Simulation summary

Ta substituting for Al at the Σ11 (113)[1-10] symmetric tilt grain boundary in L12 Al3Sc, substituting on the most open Al site, one solute atom per 1.11 nm²
functional: r²SCAN
remark: not checked against measurements
E$_{seg}$ relative to a substitutional site in bulk Al$_{3}$Sc (negative if bound): -0.35 eV